| Crystal | Case | Functional | Remark | Binding energy (positive if bound) relative to interstitial H 4.7 Å into the amorphous InGaZnO₄, Fermi level at the VBM of amorphous InGaZnO₄ [eV] | Binding energy (positive if bound) relative to interstitial H 4.7 Å into the amorphous InGaZnO₄, Fermi level at mid-gap of amorphous InGaZnO₄ [eV] | Binding energy (positive if bound) relative to interstitial H 4.7 Å into the amorphous InGaZnO₄, Fermi level at the CBM of amorphous InGaZnO₄ [eV] |
|---|---|---|---|---|---|---|
| W substituting for Ga, with H added, near the a-Al₂O₃/a-InGaZnO₄ interface | 2.4 Å into the amorphous InGaZnO4 from interface 1 | r2SCAN meta-GGA | one site in one model; includes a wider rearrangement of the stack; not checked against measurements | -0.20 | -0.20 | -0.20 |